Simulation summary

formula  symmetry  case  theory  work function Φ [eV]
monoclinic Mo₄V  C2/m  (010) slab, d_slab = 8.7 Å  rev-vdW-DF2  4.9
Y4TaN5  I4  (110) surface, 5.3 Å film  HSEsol  2.5